Computed values

vanadium(II) phosphate (V3(PO4)2) (P4_332, no. 212) by r²SCAN+U → total magnetic moment per atom 0.00 μB/atom
TaMnN (P4/nmm, no. 129) by r2SCAN → V/N 11.6 Å3/atom
ZrTiVMn2Ni (Cm) by r2SCAN → bulk modulus B 109 GPa
MgSiO3 (Cc) by r2SCAN → total magnetic moment per atom 0.00 μB/atom
MgSi (Cmcm, no. 63), spin-restricted by r2SCAN → V/N 21.3 Å3/atom
Mn4NbZr (F-43m, no. 216) by PBEsol → V/N 13.3 Å3/atom
YVSi (Pnma), double counting: fixed, bands: pbesol, kelvin: 600 by PBEsol+DMFT at 600 K with a fixed double counting, paramagnetic → DMFT-calculated electronic gap of the paramagnet 0.0 eV, effective mass enhancement from dynamical mean-field theory 2.57, Sommerfeld parameter γ per f.u. in dynamical mean-field theory (DMFT) 23.2 mJ/(mol K²), largest PM-state long-lived site magnetic moment along one axis calculated with DMFT 1.43 μB, maximum DMFT instantaneous local moment √⟨m_z²⟩ 2.35 μB
NiPd2F6 (Pbca) by r²SCAN+U+rVV10 → largest local moment 1.73 μB, volume magnetization μ0M 0.00 T, FM stabilisation energy against the most favourable competing order -59 meV per magnetic atom